DFT results

| Crystal | Space group | Case | Functional | Remark | Result |
|---|---|---|---|---|---|
| CsKSe4Tl2 | I422 | - | WC | - | calculated bandgap 1.05 eV |
| HfSn2GeO8 | Cmmm | neutral Sn vacancy, 24-atom cell | DFT-PBEsol | - | total magnetic moment per cell 4 μB; largest atomic spin magnetic moment 0.748 μB |
| Al4Cu3Ti7 | P4mm | substitutional niobium on the titanium site (Nb_Ti) (site 3 of 7), Nb doping level: 14.3% | DFT (LDA) | - | density of states N(E) averaged over approximately EF ± 0.4 eV 0.866 states/eV per atom |
| MgMnO6PbZn | R3 | - | PBEsol+U | doubtful | hole eff. mass (directional harmonic avg.) 2.476 mₑ |
| NTaTi3 | Pm-3m | substitutional carbon on the nitrogen site (C_N), 1-in-8 replacement | DFT-r2SCAN | - | substitution energy 2.34 eV |
| ZrCuGa | Pnma | Mn substituting for Cu, 1 in 8 | SevenNet-0 (machine-learned potential) | - | substitution energy 0.43 eV |
| NbNi2Si4Ti | P4mm | - | SevenNet-l3i5 (machine-learned potential) | - | atomic volume 13.7 A^3/atom |
| TaNb3Ti2C6 | C2/m | - | DFT-PBEsol | - | atomic volume 10.6 A^3/atom |
| CuInS2 (100) | Pnma | t_film = 12.8 Å | BLYP | doubtful: it includes the strain energy of another functional's geometry | surface formation energy 0.05 J/m^2 |
| GeS5Sc5 | C2/m | substitutional selenium on the sulfur site (Se_S) (site 2 of 3), 1-in-20 replacement | r²SCAN+SOC | - | density of states N(E) averaged over approximately EF ± 0.4 eV 0.224 states/eV per atom |
| MoNb4W5 | P4/mmm | - | HSE12 | - | density of states N(E) averaged over approximately EF ± 0.4 eV 0.456 states/eV per atom |
| GeMn3Sc2 | P6_3/mmc | - | DFT-PBEsol | - | single-crystal elastic constant C33 306.6 GPa; single-crystal elastic constant C44 77.77 GPa; νH 0.303; polycrystalline longitudinal elastic wave velocity vl 6.389 km/s; polycrystalline transverse sound velocity 3.397 km/s; Debye temperature derived from elastic moduli 469.0 K |